Computed values

r2SCAN+rVV10 predicts that a C atom (bonded to 3 F and C) of intact adsorbed CF3COOH on bare cubic TaN(100), distorted (coverage 0.65 per nm²) (remark: the thin slab distorts; the surface is metastable, as it has a lower form) has a shortest bond length C-F of 1.34 Å, a longest bond length C-F of 1.35 Å, a bond length C-C of 1.52 Å and a height above the adsorbate-free surface's top heavy atom of 2.7 Å.